| Formula | System | Theory | Remark | (+2/0) charge transition level above the VBM of amorphous InGaZnO4 [eV] | (0/-2) charge transition level above the VBM of amorphous InGaZnO4 [eV] |
|---|---|---|---|---|---|
| oxygen interstitial close to the amorphous SiO2/amorphous InGaZnO4 interface | amorphous InGaZnO4 layer, 3.7 Å away from interface 1, bonded to 1 oxygen when the charge is +2, and to 2 gallium and 1 indium when it is -2 | HISS | one site in one model; includes a wider rearrangement of the stack; the defect moves or rebonds away from this site; not converged with the cell's size; its depth differs with its charge; the same calculation in HSE06 missed its lab check | 2.02 | 2.48 |